DFT results

Task: estimate the r²SCAN+rVV10 on r²SCAN geometries result for (100) cleavage with Ru replacing Cu atoms at the fracture plane in cubic copper (space group Fm-3m, no. 225) (1 Ru per 4 primitive in-plane unit cells (planar density 3.92 × 10¹⁴ cm⁻²), electrically neutral cell, fracture plane between layers initially 1.79 Å apart) (remark: not checked against measurements).
Answer: rigid ΔW$_{sep}$ per Ru atom (doped minus pure crystal) 0.56 eV, σ$_{max}$ of the rigid traction–separation curve (estimated at the r²SCAN peak position) 27.9 GPa and estimated change in peak cohesive stress (σ$_{max}$ − σ$_{max}$,pure)/σ$_{max}$,pure at the r2SCAN peak-traction opening 10.4 %